Computed values

Task: estimate the DFT (PBEsol) result for I replacing Te (I$_{Te}$) in V$_{3}$Te (space group Pm$\bar{3}$n) (substituted fraction x = 1/8).
Answer: energy of substitution 1.75 eV

Q: What does DFT (r2SCAN) give for Au$_{6}$GeBi$_{2}$(0001) surface (space group P$\bar{3}$m1) (11.6 Å thick)?
A: The WF is 4.84 eV.

Q: What does PET-OMAD-S (machine-learned potential) give for a neutral missing In atom (v$_{In}$) (site 5 of 6) in ordered InP$_{0.5}$Sb$_{0.5}$ (space group Pm) (24-atom supercell, elemental reference states)?
A: The E$_{form}$ is 2.45 eV.

Task: estimate the WC result for Al$_{2}$RhRu$_{3}$Ti$_{2}$ (space group Pmm2).
Answer: DOS within ~0.4 eV of E$_{F}$ 0.373 states/eV per atom